Computed values

A Si dopant on a Hf site in m-HfO2 (lowest-energy configuration for each charge state) was studied in DD-r2SCAN (remark: the supercell may bias an open shell's anisotropy; not checked against measurements), where its dE_f/dε_∥ ((001) biaxial strain, tension positive, charge state +1, EF = E_VBM) equals 225 meV/% and its dE_f/dε (uniaxial stress ∥ [100], tensile ε > 0, q = +1, EF = E_VBM) equals 86 meV/%. Within PBEsol on rescaled r2SCAN geometries, vacancy-trapped sulfur in Rh (space group #225) (sulfur uptake from gaseous S2 at a site bordered by 8 Rh, counting the cost of creating the vacancy) (remark: not checked against measurements) is found to have an energy of solution ΔE_sol (ZPE not included) of 0.21 eV and an impurity solution energy after r2SCAN zero-point correction of 0.22 eV.